compound & symmetry & case & theory & result \\
\hline
Rh2Ni3 & I4/mmm & - & PET-OMat-S (machine-learned potential) & lowest optical phonon at the zone centre (negative if imaginary) 105.4 cm⁻¹ \\
CsHO & Cmc21 & on the lattice of RbHO & PBEsol & lowest optical phonon at the zone centre (negative if imaginary) 79.86 cm⁻¹; mean electronic relative permittivity 3.454; long-wavelength refractive index (mean over directions) 1.859 \\